Computed values

At the PBEsol level, LaCuAuGaGe [Imm2] (1 + 1 superlattice) shows a DOS near E$_F$ (about ±0.4 eV) of 0.374 states/eV per atom, a shear modulus (VRH average) of 41.88 GPa, a Hill Young's modulus E$_H$ of 110.7 GPa, a maximum zone-centre vibrational frequency of the computational cell of 230.5 cm-1, a Voigt-Reuss-Hill Poisson ratio ν$_{VRH}$ of 0.321 and a longitudinal acoustic velocity (polycrystalline average) of 4.106 km/s.